Simulation summary

DFT-HSE06 predicts that ScAgSe$_2$ (P$\bar{3}$m1) has a calculated band gap of 1.57 eV.